DFT-r2SCAN run on Pd at the Σ3 (112)[1-10] symmetric tilt grain boundary in bcc Mo, one solute atom per 0.73 nm² (remark: this method missed its lab check) finished: segregation energy at the preferred site with respect to the substitutional position in bulk Mo (negative = exothermic) = -0.52 eV